Calculated properties

| Compound | Case | Theory | Remark | Energy of the highest filled state with respect to the polar Pca2_1 film's, with the anions as the alignment reference [eV] | Conduction-band offset relative to the polar Pca21 film (anion-aligned) [eV] |
|---|---|---|---|---|---|
| polar orthorhombic (Pca21) Hf0.5Zr0.5O2 with uncompensated vacancies on 3.12% of the O sites | clamped to the polar phase's (111) plane at +2% biaxial strain, in its own lowest orientation, one quasi-random Hf16Zr16O62 cell | HSE06 on r2SCAN+rVV10 geometries | not checked against measurements | 0.00 | 0.00 |